DFT results

We ran r2SCAN+rVV10 on WF6 adsorbed on a full inhibitor layer of acetic acid (bound by AcOH + OH* → C2H3O2* + H2O; 5.4 per nm²), less one molecule per cell, on a-Al2O3 (7.2 OH/nm²) (lateral cell area: 1.11 nm²) (remark: one patch of a glass that a learned potential made; the reference layer relaxed to a lower form; the slab has a lower form) and found that its minimum F(molecule)–Al(surface) distance is 3.01 Å, its z-position of the precursor W relative to the top heavy atom of the undisturbed layer is -1.5 Å and its net Bader charge of the adsorbed molecule is -0.05 e.